Calculated properties

Task: estimate the DFT (PBE) result for TaGa3 [I4/mmm] (on the lattice of TaAl3).
Answer: near-Fermi-level density of states (DOS, window half-width ≈ 0.2 eV) 0.220 states/eV per atom

Task: estimate the AM05 result for hcp magnesium metal.
Answer: near-Fermi-level density of states (DOS, window half-width ≈ 0.2 eV) 0.374 states/eV per atom and ⟨vF⟩ 10.27 10⁵ m/s

Q: What does DFT (PBEsol) give for Zr3HfC4 [Pm-3m, #221]?
A: The ΔEf is -0.96 eV per atom.

Q: What does DFT (r2SCAN) give for C15 TaV2 [Fd-3m] (remark: doubtful)?
A: The electron-phonon coupling constant λ is 1.170 and the electronic MFP λe (T = 300 K) is 1.420 nm.

Q: What does HSE06@PBE give for Li8SO3 [Pm-3m]?
A: The calculated bandgap energy is 4.73 eV.

Task: estimate the PET-OMAD-S (machine-learned potential) result for D022 niobium trialuminide.
Answer: Debye temperature from elastic wave velocities 565.5 K

Task: estimate the DFT (LDA) result for Al3PAs2 [P3m1].
Answer: ε∞ (isotropic average) 9.156, static refractive index n(0) averaged over directions 3.026 and optical anisotropy Δn (ne − no) -0.002

Q: What does GW (G₀W₀@PBE) give for Ga2AlP3 [P3m1]?
A: The calculated bandgap energy is 2.17 eV.

Q: What does DFT (LDA) give for AlPtLi2 [F-43m, #216]?
A: The near-Fermi-level density of states (DOS, window half-width ≈ 0.2 eV) is 0.333 states/eV per atom and the ⟨vF⟩ is 8.746 10⁵ m/s.

Task: estimate the PET-OMAD-S (machine-learned potential) result for InGa3As4 [P-4m2].
Answer: bulk elastic modulus 60 GPa

Q: What does PW91 give for α-rhombohedral elemental boron ((10-10)-plane biaxial strain: -2.4%)?
A: The hole effective mass (harmonic mean over directions) is 0.278 m_0.
Measurements on unstrained B (β-rhombohedral, R-3m) find a hole mass of 1.8 m_e.

Task: estimate the mBJ result for ZrSiC2 [R3m, #160].
Answer: calculated bandgap energy 1.50 eV

Task: estimate the hybrid DFT (HSE06) result for brucite MgH2O2 [P-3m1] (-0.5% uniaxial strain along [11-20]).
Answer: calculated min. direct gap 6.416 eV

Task: estimate the RPBE result for HgCdTe2 [P3m1, #156].
Answer: ΔEf -0.37 eV per atom

Task: estimate the rev-vdW-DF2 result for HfOs [Pm-3m] (remark: doubtful).
Answer: ⟨vF⟩ 6.808 10⁵ m/s

Q: What does DFT (LDA) give for InGaN2 [P3m1, #156]?
A: The atomic volume is 13.2 Å³/atom.